{"formula": "α-cristobalite SiO2(101) with 4.9 single silanols per nm²", "case": "band of the antisymmetric Ti-Cl stretch of Cl bonded to Ti (mixed with the bend of OH bonded to Hf and Ti; skeletal bend at Ti bonded to three Cl and two O; the lower in wavenumber of 2 such; one mode per cell) at the reacting site after the step Hf-O-H* + TiCl4 → Hf-O-TiCl3* + HCl (earlier: HfCl4 binds at O-H and loses Cl as HCl, then H2O replaces the grafted group's Cl with OH, releasing HCl (three times)), 1.6 nm² cell", "xc": "DFT-PBEsol", "remark": "not checked against measurements; the product may have lower forms", "IR intensity per cell with the field normal to the surface [km/mol]": 6.2}